Calculated properties

DFT (r2SCAN) run on trigonal LiBaPO4 (P31c) finished: energy above the ground-state hull = 7 meV per atom, cohesion energy = 5.55 eV per atom, calculated density = 4.03 g/cm^3
DFT (r2SCAN) run on orthorhombic YBi3V4O16 (C222) (remark: signs depend on the cell's orientation) finished: second-order non-linear optical coefficient d14 = -1.64 pm/V